| formula | symmetry | method | computed band gap [eV] |
|---|---|---|---|
| Sr2Sc2Ge2O | I4/mmm | HSE06 | 0.00 |
| Ba₂ThTcO₆ | Fm3̄m | HSE06 | 2.66 |